Computed values

MoSiZr (No. 62), (001) surface, 12.3 Å film / HSE03 / density of states N(E) averaged over approximately EF ± 0.2 eV 0.505 states/eV per atom
MoNbW3 (No. 42), (010) surface, 6.7 Å film / DFT-r2SCAN / density of states N(E) averaged over approximately EF ± 0.2 eV 0.929 states/eV per atom
PtSi2Ti (No. 31), (100) surface, 10.0 Å film / WC / density of states N(E) averaged over approximately EF ± 0.2 eV 0.492 states/eV per atom
Al2Si2Sr3 (No. 71) / DFT-HSE06 / density of states N(E) averaged over approximately EF ± 0.2 eV 0.234 states/eV per atom
BaRuRhP2 (I-4m2), (100) surface, 7.9 Å film / DFT-PBEsol / density of states N(E) averaged over approximately EF ± 0.2 eV 0.638 states/eV per atom
PtRh3 (No. 194), (0001) surface, 8.8 Å film / rev-vdW-DF2 / density of states N(E) averaged over approximately EF ± 0.2 eV 2.075 states/eV per atom
Si2WZr2 (No. 127), (100) surface, 13.3 Å film / MS-PBEl / density of states N(E) averaged over approximately EF ± 0.2 eV 0.679 states/eV per atom
Cu5Ge (No. 12), (100) surface, 7.6 Å film / DFT-HSE06 (remark: doubtful) / density of states N(E) averaged over approximately EF ± 0.2 eV 0.197 states/eV per atom
AlCuGe (No. 216) / r2SCAN+D3(BJ)-ATM+SOC / density of states N(E) averaged over approximately EF ± 0.2 eV 0.231 states/eV per atom / mean Fermi speed 9.935 10⁵ m/s
AuMg4Pd5 (No. 123), (110) surface, 6.8 Å film / DFT-PBEsol / density of states N(E) averaged over approximately EF ± 0.2 eV 0.323 states/eV per atom
AgRhSr4 (No. 15), (110) surface, 14.3 Å film / r2SCAN+D3(BJ)-ATM / density of states N(E) averaged over approximately EF ± 0.2 eV 0.625 states/eV per atom
AlSr6Zn5 (No. 65), (010) surface, 16.2 Å film / DFT-r2SCAN / density of states N(E) averaged over approximately EF ± 0.2 eV 0.800 states/eV per atom
AgPdSr2, (110) surface slab, about 13 Å thick, with Cu for the outermost Ag / DFT-HSE06 (remark: doubtful) / density of states N(E) averaged over approximately EF ± 0.2 eV 0.431 states/eV per atom
InOSr3 (No. 194), (11-20) surface, 10.9 Å film / DFT-PBEsol / density of states N(E) averaged over approximately EF ± 0.2 eV 0.819 states/eV per atom
Ir4Zn5 (No. 139), (110) surface, 16.9 Å film / DFT-HSE06 / density of states N(E) averaged over approximately EF ± 0.2 eV 0.485 states/eV per atom
SrPdP (P63/mmc), (11-20) surface, 8.2 Å film / DFT-r2SCAN / density of states N(E) averaged over approximately EF ± 0.2 eV 0.622 states/eV per atom
CaCu4Mg2, (100) surface slab, about 13 Å thick (on the ordered crystal's own axes) / DFT (LDA) / density of states N(E) averaged over approximately EF ± 0.2 eV 0.440 states/eV per atom
S4V3 (No. 12), (110) surface, 12.2 Å film / DFT (LDA) (remark: not the ground state) / density of states N(E) averaged over approximately EF ± 0.2 eV 0.725 states/eV per atom / spin polarisation near the Fermi level 9.92 % / highest spin moment of any atom 1.647 μB
Mg4RhSc5 (No. 123), (101) surface, 9.6 Å film / DFT-r2SCAN (remark: doubtful) / density of states N(E) averaged over approximately EF ± 0.2 eV 1.229 states/eV per atom
Si2TiZr2 (No. 127) / DFT (LDA) / density of states N(E) averaged over approximately EF ± 0.2 eV 1.016 states/eV per atom
Ge2MoW, (11-20) surface slab, about 10 Å thick, with As for the outermost Ge / GAM / density of states N(E) averaged over approximately EF ± 0.2 eV 0.657 states/eV per atom
FeGeY (No. 139), (100) surface, 4.0 Å film / PBEsol+SOC / density of states N(E) averaged over approximately EF ± 0.2 eV 1.130 states/eV per atom / highest spin moment of any atom 2.045 μB / maximum on-site orbital magnetic moment (absolute value) 0.064 μB
Fe3Co5 (P3m1), (11-20) surface, 3.7 Å film / DFT-r2SCAN / density of states N(E) averaged over approximately EF ± 0.2 eV 0.662 states/eV per atom / spin polarisation near the Fermi level -65.79 % / highest spin moment of any atom 3.188 μB
OsTlOCl4 (C2/m), sheet, 1 layer / r2SCAN+rVV10 (remark: doubtful) / density of states N(E) averaged over approximately EF ± 0.2 eV 0.448 states/eV per atom
MoRu7 (No. 187), (11-20) surface, 6.8 Å film / DFT-HSE06 / density of states N(E) averaged over approximately EF ± 0.2 eV 0.933 states/eV per atom
HfNb2O8Ti (No. 35), (100) surface, 10.1 Å film / DFT-PBEsol (remark: doubtful: the cell isn't fully relaxed) / density of states N(E) averaged over approximately EF ± 0.2 eV 0.378 states/eV per atom / spin polarisation near the Fermi level 32.48 % / highest spin moment of any atom 0.360 μB
NbPd3Zr4, (110) surface slab, about 7 Å thick, with Pt for the outermost Pd / DFT-HSE06 / density of states N(E) averaged over approximately EF ± 0.2 eV 1.043 states/eV per atom
Ag5Al2 (No. 166), (10-11) surface, 12.5 Å film / DFT-r2SCAN / density of states N(E) averaged over approximately EF ± 0.2 eV 0.298 states/eV per atom
RhRu5 (No. 12), (100) surface, 4.7 Å film / DFT-PBEsol / density of states N(E) averaged over approximately EF ± 0.2 eV 1.201 states/eV per atom
Ir3Pt (I4/mmm), (100) surface, 7.7 Å film / r2SCAN+SOC / density of states N(E) averaged over approximately EF ± 0.2 eV 1.312 states/eV per atom
Rh8Ti, (110) surface slab, about 11 Å thick ({100} on the underlying cubic axes) / N12 / density of states N(E) averaged over approximately EF ± 0.2 eV 1.446 states/eV per atom
Al2Au2U (No. 67) / DFT-r2SCAN (remark: not the ground state) / density of states N(E) averaged over approximately EF ± 0.2 eV 0.791 states/eV per atom / spin polarisation near the Fermi level 36.78 % / highest spin moment of any atom 2.629 μB